Computed values

## vacancy-ordered double perovskite Cs2TeI6
r2SCAN results
remark: without LO-TO splitting
highest phonon wavenumber at q = 0 (without LO–TO splitting): 156 cm⁻¹

## hexagonal Zn4InGaO7 (zinc indium gallium oxide) (space group P63/mmc, No. 194), -3.6% biaxial strain parallel to (11-20), zero out-of-plane strain
HLE16 results
calculated E_g^dir: 3.227 eV

## tetragonal intermetallic MgAg2Cu (space group I4/mmm, No. 139), (110) biaxial strain, ε = -2.4%
r2SCAN results
density of states within about 0.2 eV of the Fermi energy: 0.280 states/eV per atom
mean Fermi velocity ⟨v_F⟩: 12.71 10⁵ m/s
energy difference ΔE with respect to the unstrained lattice: 8.313 meV/atom
mean in-plane stress (negative in compression): -3.688 GPa

## tetragonal KCsAl2Si2 (potassium cesium aluminum silicide) (space group P4mm, No. 99)
SevenNet-0 (machine-learned potential) results
remark: doubtful: it relaxed to a cell whose proportions differ from the given one's by over 8%
formation energy per atom: -0.17 eV per atom

## tetragonal PoAlGaSe4 (space group I-4, No. 82)
r2SCAN+D4 results
minimum optical phonon frequency ω_min at the Γ point (imaginary modes negative): 81.41 cm⁻¹
orientationally averaged electronic relative permittivity ε_r,∞: 7.944
polarization-averaged long-wavelength refractive index: 2.818
double refraction (n_e − n_o): -0.464

## SrCu5 (space group F-43m)
r2SCAN results
calculated density: 7.352 g/cm3
mean nearest-neighbour (NN) spacing: 2.649 Å
length of lattice vector a: 7.155 Å
first-shell ⟨d⟩ at the Cu site: 2.716 Å

## tetragonal MnAl2Te4 (manganese aluminum telluride) (space group I-42m, No. 121)
HSE06 results
highest spin magnetic moment among all atomic sites: 4.612 μB

## monoclinic Ga4AlPN3Sb (space group Cm, No. 8)
r2SCAN results
maximum zone-centre phonon frequency ω_max of the modelled cell: 619.7 cm⁻¹

## monoclinic Na2LiI3Br6 (space group C2/m, No. 12)
PET-OMat-S (machine-learned potential) results
G_VRH: 2.92 GPa
Hill-averaged Young's modulus: 8.11 GPa
maximum zone-centre phonon frequency ω_max of the modelled cell: 203.3 cm⁻¹
mixing enthalpy with respect to R-3m NaIBr2 and R-3m LiIBr2: 0.254 meV/atom
Poisson's ratio (Voigt–Reuss–Hill average): 0.392
polycrystalline longitudinal elastic wave velocity v_l: 2.195 km s⁻¹

## NiGe (space group P213)
PBEsol+DMFT results
highest long-lived on-site d-electron moment in the paramagnetic (PM) phase: 0.044 μB
largest unscreened (instantaneous) d-shell local moment: 0.974 μB
quasiparticle mass enhancement: 1.187

## rhombohedral SrSb2SnO6 (space group R3, No. 146)
PBEsol results
minimum optical phonon frequency ω_min at the Γ point (imaginary modes negative): 63.43 cm⁻¹
orientationally averaged electronic relative permittivity ε_r,∞: 4.332
polarization-averaged long-wavelength refractive index: 2.081

## rhombohedral In4AlSb5 (indium aluminum antimonide) (space group R3m, No. 160)
PET-OMAD-S (machine-learned potential) results
volume: 33.5 Å3/atom

## tetragonal In2AlGaSe4 (indium aluminum gallium selenide) (space group I-42m, No. 121), at the lattice parameters of In2AlGaTe4
GW (G0W0@HSE06) results
calculated E_g^dir: 1.213 eV

## BaGeF4 (space group Amm2)
r2SCAN+rVV10 results
formation energy per atom: -3.16 eV per atom

## Cs2Au2Zn2Te3Se (space group Cm)
r2SCAN results
remark: doubtful
electron effective mass: 0.34 m0

## trigonal CsKZrF6 (cesium potassium zirconium fluoride) (space group P312, No. 149), (10-10) biaxial strain, ε = -3%
HSE06 results
calculated E_g^dir: 8.908 eV